wurtzite GaN, complex formed by nitrogen-site fluorine and the gallium vacancy, net charge 0, C1 with pseudo-Cs symmetry by r²SCAN → mean distance from F to 3 Ga neighbours (for the defect's F) 2.079 Å, net spin moment 1 μB